Simulation summary

ordered Sn₀.₂₅Ge₀.₇₅Se₀.₂₅Te₀.₇₅ (space group R3m, No. 160) by sX-LDA => calculated max. energy gap near EF 0.451 eV, calculated energy gap between occupied and unoccupied states 0.451 eV
CuHf₄Zn₃(1 1 0) (space group P4/mmm, No. 123), d_slab = 6.8 Å by DFT-PBEsol => surface energy 1.92 J/m^2
In₂NiPd (space group Fm3̄m, No. 225), neutral nickel-on-palladium antisite defect, supercell size: 32 atoms, reference: pure elements by DFT-PBEsol => formation enthalpy 0.73 eV
ordered K₀.₅Na₀.₅LiS (space group P4mm, No. 99), neutral sulfur vacancy defect (site 2 of 2), supercell size: 24 atoms, reference: pure elements by DFT-PBEsol => formation enthalpy 4.56 eV
BiLi₆Sb (space group C2/m, No. 12) by vdW-DF2 (remark: doubtful: it includes the strain energy of another functional's geometry) => energy of mixing ΔE_mix (reference states: Li₃Bi and Li₃Sb, both in space group P63/mmc) 1.160 meV atom⁻¹
Ni₄Ti (space group I4/m, No. 87) by MACE-MPA-0 (machine-learned potential) => isotropic shear modulus μ (Hill approximation) 69.52 GPa, Young's modulus (Voigt–Reuss–Hill average) 183.6 GPa, elastic stiffness c11 240.7 GPa, elastic stiffness c12 127.6 GPa, elastic stiffness c13 138.2 GPa, elastic stiffness c33 242.2 GPa
ordered CuS₀.₅Te₀.₅ (space group P4mm, No. 99), 2D sheet, 1-layer slab by rev-vdW-DF2 => calculated band gap Eg 0.00 eV
Pd₃Se₂ (space group Cmcm, No. 63), selenium-site sulfur (8-fold site), 1 out of 12 by HISS => density of states N(E) averaged over approximately EF ± 0.4 eV 0.429 states/eV per atom
Zr3TiO8 (space group Immm) by DFT-HSE06 => calculated band gap Eg 4.15 eV
Ga₂MgTe₄ (space group R3̄m, No. 166), neutral tellurium-on-magnesium antisite defect, 28-site supercell by HSE06+D3(BJ) => calculated max. energy gap near EF 0.868 eV, calculated energy gap between occupied and unoccupied states 0.000 eV
BaMgPdSr(112̄0) (space group R3m, No. 160), d_slab = 4.6 Å by DFT-PBEsol => density of states N(E) averaged over approximately EF ± 0.2 eV 0.522 states/eV per atom
C₃GaNb₄ (space group P6₃/mmc, No. 194) by DFT-r2SCAN => density of states N(E) averaged over approximately EF ± 0.4 eV 0.294 states/eV per atom